Computed values

crystal	symmetry	case	functional	remark	result
hexagonal MoSi2(10-11) surface (Si-terminated) containing one I-on-Mo point defect at a depth of 4.6 Å	-	-	r2SCAN+rVV10 on rescaled rev-vdW-DF2 geometries	the same calculation in rev-vdW-DF2 missed its lab check on pure metals; metastable, as a structure with a displaced host atom lies lower	substitution energy (I taken from gaseous HI minus ½ H2, Mo returned to solid Mo) 8.03 eV
B segregant at the N-terminated Ir(111)/TiN(111) coincidence interface	-	A = 1.02 nm² per solute, coincidence lattice of 16:13 surface meshes, azimuthal rotation 13.9°, TiN strained by 0.8% and 0.8%	r2SCAN	not checked against measurements; an idealized interface, with no sites tried inside the TiN	free-surface segregation energy from an interstitial site in bulk Ir (negative if bound) (solute on the TiN fracture surface) -2.45 eV
Ru(0001), with a quarter layer of O in hcp hollows (2×2)	-	Cl atom (in ClHSi; bonded to Si, and to Ru of the surface) of reacted SiH2Cl2 (split into ClHSi (on O and Ru), H (on Ru) and Cl (on Ru)), coverage 0.99 per nm²	r2SCAN ΔSCF on r2SCAN+rVV10 geometries	its lab check passed, but had no case like this; other products may be lower	core-level Cl 2p3/2 binding energy (from the Fermi level, calibrated to one measured line) 198.83 eV
amorphous HfO2 with 6.7 OH per 100 Å² of surface	-	reaction O-H* + HfCl4 → O-HfCl3* + HCl at a full inhibitor layer of trimethoxy(propyl)silane (bound by Si(nPr)(OMe)3 + H* → SiC5H13O2* + CH4O; 2.5 per nm²), less one molecule per cell,, surface cell area 1.19 nm², p = 10 Pa	transition-state theory on rev-vdW-DF2//r2SCAN+rVV10	not checked against measurements; one patch of a glass that a learned potential made; with estimated vibrations	log10 of the net rate per site in s⁻¹, ignoring competing reactions (150 °C) 3.9; log10 of the net rate per site in s⁻¹, ignoring competing reactions (250 °C) 4.1; log10 of the net rate per site in s⁻¹, ignoring competing reactions (350 °C) 4.0
Nb at the Mo(110)/bcc Ta(110) coincidence interface	-	energetically preferred site, coverage of one solute per 0.63 nm², surface cells matched 9:8, misorientation 19.5°, Ta in-plane strains 1.1% and 1.1%	r2SCAN	an idealized interface, with no sites tried inside the Ta; an atom of the conductor has entered the other material	shortest Nb-Mo distance from the solute 2.73 Å; Bader charge of the Nb solute 0.68 e; Hirshfeld magnetic moment of the Nb solute 0.00 μB; Voronoi volume of the Nb solute 15.8 Å³
AlN(0001) with three NH2 and one NH3 per four surface Al atoms	-	methoxo(methyl)bis(methylcyclopentadienyl)hafnium adsorbed, 1.00 nm² periodic slab model	HSE06-D3(BJ)//r2SCAN+rVV10	not checked against measurements; the polar slab has an unscreened field	molecular adsorption energy (negative if bound) -0.91 eV
atomic F adlayer on Co(0001)	-	periodic surface cell of 0.85 square nanometres	r2SCAN+rVV10//rev-vdW-DF2	not checked against measurements	mean formation energy per adsorbate (15.3 per nm², against F2(g)) -3.42 eV; mean formation energy per adsorbate (18.8 per nm², against F2(g)) -3.32 eV
Ga2O3 in the amorphous state	-	Ga atom (with a share of the trapped electrons; neighbours O at 1.91, 1.93 and 2.10 Å; nearest metal Ga at 2.48 Å; 3.69 Å from the defect) at interstitial H (charge -1; as a hydroxyl; nearest metals Ga at 2.4 Å, Ga at 2.7 Å, Ga at 3.6 Å, Ga at 3.7 Å and Ga at 3.7 Å)	HSE06 ΔSCF on r2SCAN geometries	not checked against measurements; a learned potential made the glass; metals trap two of the electrons, and in HSE06 such forms are almost never as stable as charge +1; without the cell's charged background, about 0.2 eV higher per unit of positive charge	core-level Ga 2p binding-energy shift (relative to its element's mean in the defect-free film) -0.70 eV
the aqueous reaction HBr + Ga(OH)2(OGa(OH)2(H2O))(H2O) → GaBr(OH)2(H2O) + Ga(OH)3(H2O)	-	undissociated molecules at 1 mol/L in pure water, no explicit solvent	r2SCAN-D4/SMD//B3LYP-D4	checked against only a few measurements	Gibbs energy of reaction at 25 °C -28.6 kJ/mol
a free-standing (110) film of 8 cation layers cut from tetragonal (P42/nmc) ZrO2	-	indexed on a 3.6 × 3.6 × 5.2 Å cell, with 2 H2O taken up on each face per 26 Å² cell	r2SCAN+rVV10	not checked against measurements; sensitive to the arrangement of H; the k-mesh can miss a band edge	ionisation energy (mean of both faces) 5.98 eV; electron affinity (mean of both faces) 1.38 eV; calculated band gap (counting any surface states) 4.60 eV
product adduct of Al(CH3O)(CH3)2 and Si(CH3)(OSiH3)3 resulting from the gas-phase reaction between Al(CH3)3 and Si(OCH3)(OSiH3)3	-	singlet; second reactant: a molecular model of a methoxy group; surface modeled: silica	PW6B95-D3(BJ)//ωB97X-D3(BJ)	not checked against measurements	enthalpy at 298 K relative to the separated reactants -123.5 kJ/mol
gaseous TeCl	-	name: tellurium monochloride	ωB97M-V//ωB97X-D3(BJ)	-	adiabatic electron affinity 2.30 eV
bare Mo(110)	-	C atom (bonded to 3 H and C; one of 2 alike) of intact adsorbed tricarbonyl(2,3-dimethylbutadiene)ruthenium, coverage 0.89 per nm²	r2SCAN+rVV10	at best metastable, as a reacted form is lower	bond length C-H 1.09 Å; bond length C-C 1.50 Å; height above the adsorbate-free surface's top heavy atom 4.6 Å
amorphous multicomponent oxide with In, Ga and Zn cations in a mole ratio of 3:1:2	-	Ga atom (bonded to 4 O; 3.00 Å from the defect) at interstitial H (charge +1; as a hydroxyl; nearest metals In at 2.6 Å, In at 2.7 Å, In at 2.7 Å, Zn at 2.9 Å and Ga at 3.0 Å)	LAK on r2SCAN geometries	such values missed their lab check; a learned potential made the glass; the structure isn't a minimum in HSE06	quadrupole coupling C_Q of ⁷¹Ga -12.2 MHz
amorphous multicomponent oxide with In, Ga and Zn cations in a mole ratio of 2:1:1	-	Ga atom (neighbours O at 1.87, 1.93, 2.02, 2.03, 2.05 and 2.24 Å; nearest metal In at 2.83 Å), no defects, quench #1	LAK ΔSCF on r2SCAN geometries	not checked against measurements; a learned potential made the glass	core-level Ga 2p binding-energy shift (relative to its element's mean in the defect-free film) -0.12 eV
Ga-P hydrolysis step in acidic wet etching of GaP (modeled by the Ga(OH)2(H2O)-PH2 cluster) with aqueous H3O⁺	-	no further explicit waters, etchant at 1 mol/L, hydrolysis	PBE0-D3(BJ)/SMD//B3LYP-D4	this method missed its lab check; the metal has fewer neighbors than in many solids, so may react far more easily than its film; the metal may hold too few waters; with so few waters the separated reactants lie too high, so the etchant seems too reactive; ωB97M-V's barriers on metals are below measured ones	Gibbs energy barrier at 25 °C (largest rise from the reactants or any minimum reached first) 70.9 kJ/mol; log10 of the Eyring rate per bond in s⁻¹ (25 °C, 1 mol/L of etchant) 0.4
gas-phase dissociation In(allyl)2 → In(allyl) + allyl	-	-	r2SCAN-D4//ωB97X-D3(BJ)	not checked against measurements; a structure keeps a stray imaginary mode	bond dissociation energy at 0 K 0.21 eV
Ni-doped polar orthorhombic HfO2 (Pca2₁) with Ni on 9.38% of cation sites and charge-compensating vacancies on 4.69% of O sites	-	no applied stress, one SQS realization with cell contents Hf29Ni3O61	r2SCAN+rVV10	not checked against measurements	mean optical permittivity 4.71
2H-WSe2 (space group P63/mmc) with V replacing 3.12% of the W atoms (5.0×10²⁰ cm⁻³)	-	periodically doped bulk layered solid, neutral dopants, cell held at the pristine r2SCAN+rVV10 size and shape, no spin-orbit interaction	TASK on r2SCAN+rVV10 geometries	the same calculation in HSE06 missed its lab check; the sampled k-points may miss some valleys	optical effective mass of the holes 0.884 m_e; unscreened plasma energy 0.887 eV
reaction SiH2(OH)-SiH(SiH3)2 + F⁻ (Si-Si cleavage, aqueous, Si cluster model)	-	with 3 extra explicit water molecules and 1 M etchant, via an associative route	LC-ωPBE-D3(BJ)/SMD//B3LYP-D4	this method missed its lab check; in ωB97M-V/SMD it lies below a neighboring minimum, so is no barrier from that side	Gibbs energy of the second transition state relative to the separated reactants (Si-Si breaks, 25 °C) 57.1 kJ/mol
the reaction HCN* → CN* + H* on Si-terminated tetragonal WSi2(112)	-	-	RPBE//rev-vdW-DF2	not checked against measurements; the surface itself rearranges	reaction energy (each species adsorbed separately) -0.43 eV
TiAl3	I4/mmm	Ag on Ti's site, rich limits set by the pure elements or spontaneous vacancies, ignoring other compounds	RPBE on r2SCAN geometries	not checked against measurements	solution energy (Ti-rich, Ag from bulk Ag) 1.98 eV; solution energy (Al-rich, Ag from bulk Ag) 0.43 eV
mercury impurity at the CSL Σ9 (221)[1-10] symmetric tilt boundary in fcc aluminum	-	replacing aluminum 2.5 Å from the grain-boundary plane, one solute atom for every 0.96 nm²	r2SCAN	this method missed its lab check	segregation energy from a substitutional site in bulk Al (negative if bound) -0.27 eV
bis(N,N'-diisopropylacetamidinato)iron adsorbed on α-cristobalite SiO2(101) with 4.9 single silanols per nm²	-	molecular adsorption, coverage 0.61 nm⁻²	r2SCAN+rVV10	-	net Bader charge on the adsorbate 0.13 e; vacuum level shift on adsorption -0.99 eV; magnitude of the adsorbate's Hirshfeld spin moment 3.96 μB
amorphous InZnO_x (In/Zn = 5/1)	-	In atom (bonded to 6 O; 3.79 Å from the defect) at an O vacancy holding two H (charge 0; as two H on metals; the missing O was bonded to 3 In; nearest metals In at 2.0 Å, In at 2.1 Å, In at 2.3 Å, In at 2.8 Å and In at 3.3 Å)	r2SCAN	not checked against measurements; a learned potential made the glass; with the core hole its sign may differ	initial-state In 1s binding-energy shift (relative to its element's mean in the defect-free film) -0.02 eV; initial-state In 1s binding-energy shift (relative to the same atom without the defect) -0.14 eV
V_O defect in amorphous In-Zn oxide, In/Zn = 1/1	-	number of atoms: 162, sample index: 4	DD-PBE0 + transition-state theory with r2SCAN prefactors	a learned potential made the glass; not checked against measurements; the highest saddle's energy is only estimated	log10 of the defect's diffusivity in cm²/s (at 400 °C, Fermi level at the conduction band minimum, with trapping at charge 0) -12.3
bare TiN(100) surface	-	ordered monolayer of the phosphonic acid C4H11O3P (R-PO(OH)2 → RPO3* + H2, R = butyl), surface density 3.2 molecules per nm², 2 in each cell	BEEF-vdW on rev-vdW-DF2 geometries	not checked against measurements	reaction energy per molecule (from the uncoated surface and the gas, negative if favourable) -3.02 eV; work function of the uncoated surface 3.15 eV
a free-standing (10-10) film of 12 cation layers cut from α (corundum, R-3c) Al2O3	-	indexed on a 4.8 × 4.8 × 13.0 Å cell, with 3 HCl taken up on each face per 62 Å² cell	r2SCAN+rVV10	not checked against measurements	mean bond length of O bound to 4 cations (at the surface) 1.90 Å; mean Bader charge of O bound to 4 cations (at the surface) -1.68 e; mean bond length of OH bound to 2 cations (at the surface) 1.83 Å; mean Bader charge of OH bound to 2 cations (at the surface) -0.86 e; mean bond length of OH bound to 3 cations (at the surface) 1.97 Å; mean Bader charge of OH bound to 3 cations (at the surface) -0.88 e
single N-for-O substitution in an amorphous oxide with cation composition In:Ga:Zn = 1:4:1	-	O site with d(O–Ga) = 1.82 Å, d(O–Zn) = 1.96 Å, d(O–In) = 2.08 Å in the defect-free cell	HSE06 (relaxed in HSE06)	a learned potential made the glass; not checked against measurements, and a related check on crystals missed; one site in one model	effective correlation energy U 0.95 eV
gaseous SiMeI⁻	-	doublet, anion of: iodo(methyl)silicon	ωB97X-D3(BJ)	-	Si-C distance 1.943 Å; Si-I distance 2.629 Å; C-Si-I angle 94 degrees
electron-impact cracking of IrBr(CO)2 gas to Ir(CO)2⁺ + Br + 2e⁻	-	-	r2SCAN-D4//ωB97X-D3(BJ)	not checked against measurements; a ground state's spin is unsure	thermochemical threshold energy at 0 K 12.17 eV
bare NiSi(010), in the setting Pnma, whose b is the shortest axis	-	C atom (in CH3Zn; bonded to 3 H and Zn, and to Ni of the surface) of reacted ZnMe2 (split into CH3Zn (on Ni and Si) and CH3 (on Si)), coverage 0.89 per nm²	RPBE ΔSCF on r2SCAN+rVV10 geometries	not checked against measurements; the thin slab distorts; the surface is metastable, as it has a lower form; other products may be lower	core-level C 1s binding-energy shift (relative to C bonded to 3 H and Zn in gaseous ZnMe2, after adding the adsorbate-free surface's work function) -1.65 eV